Calculated properties

Formula & Theory & Remark & Effective metal work function [eV] \\
\hline
crystalline Pt₃V electrode on a-HfSiO₄, with 4.5 O/nm² at the interface & r2SCAN & a learned potential made the glass; this method failed its lab check & 5.817 \\
crystalline Nb3Zn on amorphous ZrO2 & r2SCAN & a learned potential made the glass; this method failed its lab check & 3.598 \\
largely disordered AlBe electrode on a-ZrO₂, with 7 O/nm² at the interface & r2SCAN & a learned potential made the glass; this method failed its lab check & 3.334 \\
Ni₃Mg electrode on a-Al₂O₃ & r2SCAN & a learned potential made the glass; this method failed a lab check: effective work function on HfO₂ & 3.638 \\